At the r2SCAN on r2SCAN+rVV10 geometries level, an F atom (bonded to Mo, and to Ru of the surface; F-Mo 2.10 Å, F-surface Ru 2.19 Å; one of 2 alike) of intact adsorbed MoF6 on adsorbate-free Ru(0001) (adsorbate coverage of 0.99 per nm²) (remark: at best metastable, as a reacted form is lower) shows a Bader effective charge of fluorine in the ground state of -0.65 e, a Q_Bader of F (final state, incl. core-hole charge) of -0.03 e and a Bader electron gain ΔN of the adsorbate in response to core ionization (overestimates the transferred charge) of 0.59. According to r2SCAN-D4//ωB97X-D3(BJ), the gas-phase dissociative ionization e⁻ + AlF3(SMe2) → AlF2(SMe2) + F⁺ + 2 e⁻ (remark: not checked against measurements) has an Eth (thermochemical, 0 K) of 24.40 eV.